First-principles data

DFT-r2SCAN predicts that ZrNiAl in #62 has an ε″ (interband, 3 eV) of 14 and an ε″ (interband, 5 eV) of 8.7.

DFT-r2SCAN gives CaCu5-type ThIr5 a small-sphere absorption in water over the 400–700 nm range of 13 μm²/μm³ and a small-sphere absorption in water over the 700–1350 nm range of 2.7 μm²/μm³.

DFT-r2SCAN gives YCu2Ge2 in #139 an electric field gradient (EFG) Vzz at yttrium nuclei of 1.36 ×10²¹ V/m², an yttrium electric field gradient (EFG) asymmetry parameter of 0.00, an electric field gradient (EFG) Vzz at copper nuclei of -0.88 ×10²¹ V/m², a copper electric field gradient (EFG) asymmetry parameter of 0.00, a modulus of the copper nuclear quadrupole coupling e²Qq/h of 4.69 MHz and a highest-frequency Cu NQR line of 2.34 MHz.

r²SCAN+rVV10 gives C4H6ON2S2 in #2 a stiffness matrix element C11 of 22.9 GPa, a stiffness matrix element C12 of 10.7 GPa, a stiffness matrix element C13 of 9.1 GPa, a stiffness matrix element C22 of 13.1 GPa, a stiffness matrix element C23 of 9.7 GPa and a stiffness matrix element C33 of 16.7 GPa.

DFT-r2SCAN gives Zr5Ni2Pt in #140 a ⟨q_Bader⟩(Zr) of 1.22 e, a ⟨q_Bader⟩(Ni) of -1.65 e and a ⟨q_Bader⟩(Pt) of -2.78 e.

DFT-r2SCAN gives Sc2MgPt4Ga in #123 an ε″ (interband, 3 eV) of 8.6 and an ε″ (interband, 5 eV) of 9.7.

DFT-r2SCAN gives Ni4Zn8In in #139 an In 5p PDOS per atom integrated over occupied states of 3.1 and an EF-referenced center of mass of the occupied In 5p partial DOS of -4.00 eV.

DFT-r2SCAN predicts that KNpF4 in #65 has an a-axis electron effective mass of 10 m0, an effective electron mass in the c direction of 11 m0 and an electron mass parallel to the b-axis of 24 m0.

r²SCAN+U gives CsMgNpF6 in #74 a F 2p PDOS per atom integrated over occupied states of 5.7 and an occupied F 2p band center relative to the valence band maximum of -5.37 eV.

DFT-r2SCAN gives Li2US3 in #12 a ⟨q_Bader⟩(Li) of 0.91 e, a ⟨q_Bader⟩(U) of 2.08 e and a ⟨q_Bader⟩(S) of -1.30 e.

DFT-r2SCAN gives TbZn12 in #139 a stiffness matrix element C11 of 202 GPa, a stiffness matrix element C12 of 35.2 GPa, a stiffness matrix element C13 of 59.2 GPa, a stiffness matrix element C33 of 151 GPa, a stiffness matrix element C44 of 63.7 GPa and a stiffness matrix element C66 of 51.4 GPa.

r²SCAN+rVV10 predicts that Rb2LiPuCl6 in Fm-3m has a formation enthalpy of -2.36 eV atom⁻¹.

r²SCAN+U predicts that Zn2Co3O8 in P-1 has an effective mass of holes at 12° to the c-axis of 1.7 m0, an effective mass of holes at 12° to the ac-plane normal of 3.7 m0 and an effective hole mass along a direction 14° from the a axis of 7.4 m0.

DFT-r2SCAN gives Ti10NiSnSb4 in I422 a ⟨q_Bader⟩(Ti) of 0.98 e, a ⟨q_Bader⟩(Ni) of -1.52 e, a ⟨q_Bader⟩(Sn) of -1.38 e and a ⟨q_Bader⟩(Sb) of -1.73 e.

DFT-r2SCAN predicts that Zr5Al4 in #193 (remark: elastically unstable) has a stiffness matrix element C11 of 202 GPa, a stiffness matrix element C12 of 77.3 GPa, a stiffness matrix element C13 of 50.3 GPa, a stiffness matrix element C33 of 200 GPa and a stiffness matrix element C44 of -9.4 GPa.

DFT-r2SCAN predicts that Mn3C in #182 has a magnetic moment of 0.00 μB/atom.